Calculated properties

## Cd2Be2STe3 [P3m1]
PET-MAD-S 1.6 (machine-learned potential) results
lowest ω_opt(Γ) (< 0 if imaginary): 21.62 cm⁻¹

## Ru4Al3Ge [Pmmm]
r2SCAN results
resistivity ρ at 300 K: 8.2 μΩ cm

## Rb2Li2SiO4 [C2/m]
PBEsol results
enthalpy of formation: -1.89 eV/atom

## Fe3GaGe2 [Cmmm]
HISS results
calculated band-gap energy: 0.00 eV